DFT results

Within DFT (LDA), InBiSe2 (space group R3m) (R3m order with 55% unlike pairs) (remark: doubtful: it includes the strain energy of another functional's geometry) is found to have an energy relative to the R3m order with 40% unlike pairs of 23.77 meV/atom.